Formula, Space group, Method, Theoretical energy of the absorption threshold above the fundamental gap [eV], Δn at 589 nm, n at 589 nm
GaAl2Sb3, Cc, "an independent-particle absorption spectrum (r²SCAN, shifted to HSE06's gap)", 0.28, 0.056, 4.06
Mg6WO8, Cmmm, "an independent-particle absorption spectrum (r²SCAN, shifted to G0W0's gap)", 0.43, 0.363, 1.94